Calculated properties

Task: estimate the Boltzmann equation in r²SCAN, with Se's mass set to 32.1 result for Mg₆S₅Se (C2/m, #12) (temperature: 300, grain: 20, mass of: Se, mass: 32.1).
Answer: r2SCAN Boltzmann-transport lattice thermal conductivity κ_lat at room temperature, averaged over x, y and z, with the mass of one element artificially changed 9.50 W m-1 K-1, lattice thermal conductivity along the most conductive direction at room temperature (BTE, r2SCAN, atomic mass of one element changed) 10.18 W m-1 K-1, lowest directional κ_L at room temperature (r2SCAN, phonon BTE, mass of one element altered) 9.02 W m-1 K-1, κ_L,max/κ_L,min at room temperature (r²SCAN, BTE, mass of one element modified) 1.13, κ_lat (avg., isotopically pure, 300 K, r2SCAN-BTE, mass of one element modified) 9.71 W m-1 K-1 and average frequency-normalised phonon broadening at room temperature from Boltzmann transport in r2SCAN with a modified mass for one element 1.60 %

Task: estimate the HSE06+D3 result for Ge₂Te₃ (P3̄1m, #162) (temperature: 300).
Answer: Γ_4ph/Γ_total of heat-carrying modes (300 K, BTE, HSE06) 6.0 % and HSE06 BTE mean free path Λ_50 at 50% thermal conductivity accumulation at room temperature 24.2 nm

Task: estimate the r²SCAN result for Ca₃Zn (Cmcm, #63).
Answer: formation energy -0.13 eV/atom

Q: What does HSEsol give for ordered Cd₀.₅Zn₀.₅Te₀.₂₅Se₀.₇₅ (C2, #5)?
A: The computed E_gap is 1.68 eV.